Computed values

## amorphous oxide with a metal composition of In:Ga:Zn = 2:1:3, Ga atom (bonded to 4 O; 3.38 Å from the defect) at an O vacancy (charge 0; the missing O was bonded to 2 In and 1 Zn; nearest metals In at 2.0 Å, Zn at 2.3 Å, In at 2.6 Å, Zn at 2.6 Å and In at 3.0 Å)
r²SCAN results
remark: such values missed their lab check; a learned potential made the glass; it may ionize in a larger cell
⁷¹Ga C_Q: 18.8 MHz
asymmetry η_Q of the quadrupole coupling tensor: 0.59

## hydroxylated (-111)-oriented monoclinic HfO2 surface with 2.3 × 10¹⁴ terminal and 2.3 × 10¹⁴ bridging OH per cm², band of the C-C stretch of CH bonded to two C and Ru (the lower in wavenumber of 2 such; one mode per cell) at the reacting site after the step O-H* + RuCp2 → O-Ru(C5H5)* + CpH, cell area 1.3 nm²
r²SCAN+rVV10 results
remark: not checked against measurements; the product may have lower forms
IR intensity per cell with the field normal to the surface: 7.0 km/mol

## Ni_5 on bare Si(100)-p(2×2) featuring buckled surface dimers, no passivation, most stable three-dimensional or standing geometry
r²SCAN+rVV10 results
remark: an atom lies within the surface; the lowest form lies wholly beneath the top layer
shortest Ni-Ni bond length in the cluster: 2.48 Å
d_min(Si_surf): 2.25 Å
total Hirshfeld spin moment of the cluster: 0.0 Bohr magnetons
adhesion energy of the cluster to the support, without cluster relaxation energy (positive = attractive): 16.90 eV

## amorphous indium-zinc oxide (1:2 In:Zn), O atom (bonded to 2 In and 2 Zn; 2.63 Å from the defect) at an O vacancy holding two H (charge +2; as one H on metal and a hydroxyl; the missing O was bonded to 2 In and 2 Zn; nearest metals In at 2.1 Å, Zn at 2.1 Å, Zn at 2.4 Å, In at 2.8 Å and Zn at 3.0 Å)
r²SCAN results
remark: such values missed their lab check; a learned potential made the glass
¹⁷O C_Q: 2.17 MHz
asymmetry η_Q of the quadrupole coupling tensor: 0.80

## amorphous oxide with a metal composition of In:Ga:Zn = 1:3:2, O atom (bonded to 1 In and 2 Ga; 3.74 Å from the defect) (the lower in coupling of 2 such) at interstitial H (charge +1; as a hydroxyl; nearest metals Ga at 2.4 Å, In at 2.5 Å, In at 2.5 Å, Zn at 2.7 Å and Ga at 2.9 Å)
HSE06 on r²SCAN geometries results
remark: such values missed their lab check; a learned potential made the glass
¹⁷O C_Q: 4.56 MHz

## 4H-silicon carbide, gold atom occupying a silicon lattice site, 4H, charge state -2, S = 1/2, hexagonal Si site, approximately Cs symmetry
DD-PBE0 on HSE06 geometries results
integrated spin density summed over all Au sites: 0.24 electrons
integrated spin density summed over all C sites: 0.66 electrons
integrated spin density summed over all Si sites: 0.10 electrons

## solid Mg(C9H15BN)2 (C9H15BN has SMILES CC1=CB(N(C)C)C=C(C)[CH-]1), P21/c molecular crystal with 2 formula units in the primitive unit cell
r²SCAN+rVV10//rev-vdW-DF2 results
remark: the same calculation in rev-vdW-DF2 missed its lab check on differences between like compounds; melting and decomposition are ignored; a very soft mode may overstate the entropy and pressure
log₁₀[p_vap(25 °C)/Pa]: -4.7
log₁₀[p_vap(100 °C)/Pa]: -0.1
log₁₀[p_vap(150 °C)/Pa]: 2.0
log₁₀[p_vap(200 °C)/Pa]: 3.7
sublimation temperature at 1 Torr vapor pressure: 426 K

## α-cristobalite SiO2(101) with a single-silanol density of 4.9 nm⁻², gain peak (mostly the bend of CH bonded to two C and Hf) in the infrared difference spectrum (after less before, reacting groups only, field normal to the surface, 20 cm-1 line width) of the step O-H* + HfCp2Cl2 → O-Hf(C5H5)2Cl* + HCl, cell area 1.6 nm²
r²SCAN+rVV10 results
remark: not checked against measurements; the product may have lower forms
ΔI_IR gained per cell (equal-height single line): 2.7 km/mol

## amorphous InGaZnO4 (cooled at 3 K/ps), O atom (neighbours Ga at 1.80 Å (which has 4 O), Zn at 1.96 Å (4 O), Zn at 1.99 Å (5 O); 3.98 Å from the defect) at an O vacancy holding one H (charge -1; as H on metal; the missing O was bonded to 2 In and 2 Zn; nearest metals In at 1.7 Å, Zn at 1.9 Å, In at 2.1 Å, Zn at 2.4 Å and Ga at 3.4 Å)
LAK ΔSCF on r²SCAN geometries results
remark: not checked against measurements; a learned potential made the glass; it may ionize in a larger cell; metals trap two of the electrons, and in HSE06 such forms are almost never as stable as charge +1; without the cell's charged background, about 0.2 eV higher per unit of positive charge
ΔBE(O 1s) relative to the O mean in the defect-free film: -0.80 eV

## the gas-phase oxidative addition Ru(CH2CHCH2)2 + CH4 → RuH(CH2CHCH2)2(CH3)
transition-state theory with Eckart tunneling on CCSD(T)//ωB97X-D3(BJ) results
remark: the same calculation in ωB97M-V missed its lab check on rates; may be far slower at low pressure; its basis overbinds saddles with such heavy atoms, so the barrier is probably too low
log10 k at 100 °C (high-pressure limit, k in cm³ molecule⁻¹ s⁻¹): -15.5
log10 k at 200 °C (high-pressure limit, k in cm³ molecule⁻¹ s⁻¹): -15.0
log10 k at 300 °C (high-pressure limit, k in cm³ molecule⁻¹ s⁻¹): -14.6
log10 k at 400 °C (high-pressure limit, k in cm³ molecule⁻¹ s⁻¹): -14.4

## amorphous In-Ga-Zn oxide (In:Ga:Zn = 2:3:1), O atom (bonded to 2 In and 1 Ga at 1.81 to 2.18 Å), defect-free, quenched sample 8
HSE06 on r²SCAN geometries results
remark: such values missed their lab check; a learned potential made the glass
¹⁷O C_Q: 5.76 MHz

## bare Co(0001), Cl atom (in Cl4Ta; bonded to Ta, and to Co of the surface; one of 2 alike) of the adsorbed product of the step TaCl5 → TaCl4* + Cl*, coverage 1.19 per nm²
PBEsol ΔSCF on r²SCAN+rVV10 geometries results
remark: its lab check passed, but had no case like this; the product may have lower forms
E_B(Cl 2p3/2) (E_F = 0, calibrated to one experimental line): 198.77 eV

## clean Cu(111), band of the antisymmetric C-H stretch of CH3 bonded to N (2 modes per cell) at the reacting site after the step SiMe3(NMe2) → SiMe3* + NMe2*, cell area 0.9 nm²
PBEsol results
remark: the product may have lower forms
mean bond distance of the stretching bonds: 1.111 Å

## the reaction N(CH3)2* → CH3NCH2* + H* on Si-terminated Mo3Si(110) precovered with 8.9 C per nm², 1.35 nm² cell
optB88-vdW//rev-vdW-DF2 results
remark: the same calculation in rev-vdW-DF2 missed its lab check on clean surfaces' barriers; the barrier may be too high, as the path starts above the reactants' lowest state; the surface itself rearranges; the layer rearranges into a higher form than its reference, and a lower one may exist; may include a further rebuilding of the surface
difference in gas-referenced transition-state energy between the covered and clean surfaces (covered − clean): 0.07 eV

## amorphous oxide with a metal composition of In:Ga:Zn = 1:4:1, O atom (bonded to 3 Ga; 2.89 Å from the defect) at an O vacancy holding one H (charge +1; as H on metal; the missing O was bonded to 2 Ga and 1 Zn; nearest metals Ga at 1.7 Å, Ga at 2.2 Å, Zn at 2.7 Å, Ga at 2.9 Å and Ga at 3.5 Å)
LAK on r²SCAN geometries results
remark: such values missed their lab check; a learned potential made the glass
¹⁷O C_Q: 5.87 MHz

## transition state of the gas-phase protolysis Pt(MeCp)(CH3)2(OH) + H2O → Pt(MeCp)(CH3)(OH)2 + CH4, along the singlet reaction coordinate
ωB97X-D3(BJ) results
absolute value of the imaginary frequency: 1412 cm^-1
Hirshfeld fragment charge (first reactant): 0.07 e